Computed values

compound, space group, functional, large-polaron mass m_pol (electrons) [m_e], Fröhlich polaron mass for holes [m_e]
MgZn2O3, Imm2, "r2SCAN, with polar phonons by Feynman's polaron", 0.325, 2.340